Calculated properties

rev-vdW-DF2 gives substitutional Hf at a site 5.4 Å below the Cu(100) surface a Δz of Hf from the topmost clean-surface atoms (positive outward) of -5.26 Å, a Hf displacement from the ideal lattice site of 0.10 Å, a Hf–Cu NN distance of 2.60 Å, a QTAIM charge of Hf of 1.35 e and a greatest distance moved by a host atom of 0.23 Å.
rev-vdW-DF2 predicts that substitutional Hf at the Nb site 0.7 Å below the Si-terminated NbSi2(10-12) surface has a Δz of Hf from the topmost clean-surface atoms (positive outward) of -0.58 Å, a Hf displacement from the ideal lattice site of 0.17 Å, a Hf–Si NN distance of 2.64 Å, a QTAIM charge of Hf of 1.25 e and a greatest distance moved by a host atom of 0.15 Å.
rev-vdW-DF2 gives substitutional Hf at a site 3.7 Å below the Rh(100) surface a Δz of Hf from the topmost clean-surface atoms (positive outward) of -3.72 Å, a Hf displacement from the ideal lattice site of 0.01 Å, a Hf–Rh NN distance of 2.72 Å, a QTAIM charge of Hf of 1.56 e and a greatest distance moved by a host atom of 0.10 Å.
rev-vdW-DF2 gives Hf substituting for one Al atom at a depth of 5.5 Å in Al-terminated γ-TiAl(110) (Miller indices in the 4-atom cell setting) a Δz of Hf from the topmost clean-surface atoms (positive outward) of -5.49 Å, a Hf displacement from the ideal lattice site of 0.05 Å, a Hf–Ti NN distance of 2.83 Å, a Hf–Al NN distance of 2.86 Å, a QTAIM charge of Hf of -0.10 e and a greatest distance moved by a host atom of 0.11 Å.
rev-vdW-DF2 gives one Hf atom replacing one Si atom 2.7 Å under the Si-terminated (011) face of IrSi (c > a > b cell setting) (remark: a whole plane shifted sideways, so it may depend on the slab's size) a Δz of Hf from the topmost clean-surface atoms (positive outward) of -2.33 Å, a Hf displacement from the ideal lattice site of 0.35 Å, a Hf–Ir NN distance of 2.52 Å, a Hf–Si NN distance of 2.97 Å, a QTAIM charge of Hf of 1.68 e and a greatest distance moved by a host atom of 0.58 Å.